α-cristobalite SiO2(101) with a single-silanol density of 4.9 nm⁻², band of the bend of OH bonded to Hf and Si (one mode per cell) at the reacting site after the step O-HfCl3* + H2Se → O-HfCl2(SeH)* + HCl (earlier: HfCl4 binds at O-H and loses Cl as HCl), 1.6 nm² cell
functional: r2SCAN+rVV10
remark: such values missed their lab check in r2SCAN+rVV10; the product may have lower forms
harmonic vibrational wavenumber ν̃: 1119 cm^-1
harmonic frequency ω of the deuterated analog (D for H): 865 cm^-1

reaction Mo(CH2CHCH2)Cp(CO)2* + H* → MoCp(CO)2* + CH3CHCH2* on Mo(111)
functional: r2SCAN+rVV10//rev-vdW-DF2
remark: the same calculation in rev-vdW-DF2 missed its lab check; the saddle is only one stage's, and another may be higher; the barrier may be far too high, as the path may not begin at the reactant's lowest pose; DFT didn't follow the whole path
reaction barrier referenced to the separately adsorbed reactants: 1.38 eV